DFT results

[RPBE//r²SCAN+rVV10] Ru(0001) with O adatoms occupying 25% of the hcp hollow sites in a (2×2) array, reaction Ru(EtCp)2 → Ru(EtCp)* + EtCp* (Ru(EtCp)2 = bis(ethylcyclopentadienyl)ruthenium), A = 1.01 nm² per cell (remark: r2SCAN+rVV10 missed its lab check on barriers; a structure isn't fully relaxed; the saddle may be that of another motion): ΔETS (vs. separated reactants) = 3.06 eV
[r²SCAN+rVV10] OH-terminated amorphous SiO2 (4.1 OH nm⁻²), reaction O-H* + Ru(EtCp)2 → O-Ru(EtCp)* + EtCpH (Ru(EtCp)2 = bis(ethylcyclopentadienyl)ruthenium) at a full inhibitor layer of 2,2,6,6-tetramethyl-3,5-heptanedione (enol) (bound by Hthd + OH* → C11H19O2* + H2O; 1.4 per nm²), less one molecule per cell,, A = 1.45 nm² per cell (remark: not checked against measurements; one patch of a glass that a learned potential made; the slab has a lower form): ΔETS (vs. separated reactants) = 0.65 eV, ETS − EIS, with the adsorbed state as initial state (IS) = 1.65 eV, ΔEr for forming the adsorbed products from the non-interacting reactants = -0.25 eV, overall energy change of reaction from isolated reactants to isolated products = 1.82 eV
[ωB97M-V//r²SCAN+rVV10] OH-terminated amorphous HfO2 (6.7 OH nm⁻²), reaction [C4H10O3Si]H* + HfCp(NMe2)3 → [C4H10O3Si]Hf(C5H5)(NMe2)2* + HNMe2 (HfCp(NMe2)3 = (cyclopentadienyl)tris(dimethylamido)hafnium) at a full inhibitor layer of butyltrihydroxysilane (bound by Si(nBu)(OH)3 + OH* → SiC4H11O3* + H2O; 4.2 per nm²), A = 1.19 nm² per cell (remark: not checked against measurements; from a constrained structure, not a true saddle; one patch of a glass that a learned potential made; the reference layer relaxed to a lower form): ΔETS (vs. separated reactants) = -0.53 eV, ETS − EIS, with the adsorbed state as initial state (IS) = 0.44 eV
[optB88-vdW//r²SCAN+rVV10] clean W(110), reaction HfCl4 → HfCl3* + Cl* at a full inhibitor layer of 3-hexyne (bound by hexyne → C6H9* + ½ H2; 3.4 per nm²), less one molecule per cell,, A = 1.48 nm² per cell (remark: not checked against measurements; from a constrained structure, not a true saddle; the top may be a constrained point on the way into the layer): ΔETS (vs. separated reactants) = -0.47 eV, transition-state destabilization by the inhibitor (positive if raised), inhibited minus uninhibited surface at their respective best sites = 1.97 eV
[rev-vdW-DF2//r²SCAN+rVV10] clean TiN (100) facet, reaction RuO4 → RuO3* + O* at a full inhibitor layer of ethanethiol (bound by EtSH → C2H5S* + ½ H2; 5.0 per nm²), less one molecule per cell,, A = 1.78 nm² per cell (remark: not checked against measurements; its electronic state is in doubt; other bonds change too; the inhibitors move aside, over an unknown barrier): ΔETS (vs. separated reactants) = -4.40 eV, ETS − EIS, with the adsorbed state as initial state (IS) = 1.25 eV, transition-state destabilization by the inhibitor (positive if raised), inhibited minus uninhibited surface at their respective best sites = 1.22 eV, ΔEr for forming the adsorbed products from the non-interacting reactants = -4.64 eV
[HSE06-D3(BJ)//r²SCAN+rVV10] beta-Si3N4 (0001) with 6.0 OH and 6.0 NH groups per nm², reaction O-[C3H9Si]* + MoO2Cl2 → O-MoOCl2(O[C3H9Si])* at a full inhibitor layer of (dimethylamino)trimethylsilane (bound by SiMe3(NMe2) + H* → SiC3H9* + C2H7N; 2.0 per nm²), less one molecule per cell,, A = 1.50 nm² per cell (remark: not checked against measurements; an unconfirmed saddle; the slab has a lower form): ΔETS (vs. separated reactants) = 1.88 eV, ETS − EIS, with the adsorbed state as initial state (IS) = 2.75 eV
[ωB97M-V//r²SCAN+rVV10] amorphous Al2O3 with 7.2 OH per nm², reaction Mo(CO)6 → Mo(CO)5* + CO at a full inhibitor layer of butylphosphonic acid (bound by BuPO3H2 + OH* → PC4H10O3* + H2O; 5.4 per nm²), 1.11 nm² cell (remark: not checked against measurements; a structure isn't fully relaxed; from a constrained structure, not a true saddle; one patch of a glass that a learned potential made; the reference layer relaxed to a lower form; the slab has a lower form): ΔETS (vs. separated reactants) = 11.88 eV, ETS − EIS, with the adsorbed state as initial state (IS) = 12.40 eV